Simulation summary

Ga11 Ti5 (No. 99) was studied in DFT-r2SCAN, where its density of states within about 0.4 eV of the Fermi level equals 0.365 states/eV per atom. Within HISS, a neutral N vacancy (site 1 of 3) in Ti8C3N5 (P-1) (32-atom cell) is found to have a density of states within about 0.4 eV of the Fermi level of 0.252 states/eV per atom.